[HSE06 on r²SCAN geometries] amorphous indium zinc oxide with an atomic In:Zn ratio of 1:3, O atom (bonded to 1 In and 3 Zn at 1.92 to 2.20 Å) (the higher in coupling of 2 such), defect-free, quenched sample 3 (remark: such values missed their lab check; a learned potential made the glass): ¹⁷O quadrupole coupling C_Q (eQV_zz/h) = 2.79 MHz